DFT results

| compound | symmetry | case | functional | result |
|---|---|---|---|---|
| Zn2NiSeO6 | C2/c | - | r2SCAN+U | density 5.75 g cm⁻³; energy above the lowest-energy combination of other phases 35 meV atom⁻¹ |
| LaTl2SbS4 | C2 | - | a fit to the RPA's screening (on r2SCAN's bands) | range-separation parameter 1.20 Å⁻¹ |
| MoMg3B8 | P6/mmm | - | r2SCAN meta-GGA | magnetic moment 0.00 μB/atom |
| Bi2O9Se2 | C2/m | - | r2SCAN meta-GGA | calculated band-gap energy 3.64 eV |
| ordered LiZnIn0.5Ga0.5P2 | Pmm2 | - | r2SCAN meta-GGA | formation energy from the elements -0.54 eV per atom |
| Sn2PbGeTe4 | Cm | - | strained cells' stresses (r2SCAN+rVV10) | longitudinal elastic constant cl (input to AMSET) 66 GPa |
| Ga3Fe2N5 | I-4m2 | - | r2SCAN meta-GGA | density 5.76 g cm⁻³; energy above the lowest-energy combination of other phases 30 meV atom⁻¹; crystal binding energy relative to isolated atoms 4.60 eV per atom |
| V2HfMgN4 | P-3m1 | - | r2SCAN meta-GGA | formation energy from the elements -1.31 eV per atom |
| Ba2Rb2O | P63/mmc | - | r2SCAN meta-GGA | density 3.07 g cm⁻³; energy above the lowest-energy combination of other phases 274 meV atom⁻¹; crystal binding energy relative to isolated atoms 2.52 eV per atom; DOS(EF) 0.46 per eV per atom |
| CaAl2SiS6 | Cmce | - | HSE06 hybrid DFT | calculated band-gap energy 4.23 eV |
| Fe10Co3Si11 | P3 | double counting: fixed, bands: r2scan, kelvin: 600 | r2SCAN+DMFT at 600 K with a fixed double counting | relative change in resistivity for a tenfold reduction in the assumed scattering rate 1 %; paramagnetic PF (DMFT, 600 K) 0.1 μW/(cm K²); electronic thermal conductivity κe in the paramagnetic state at 600 K from DMFT 4.9 W/m·K |
| TiTaO3N | P21 | (100) surface | r2SCAN meta-GGA | surface energy σ 1.46 J/m² |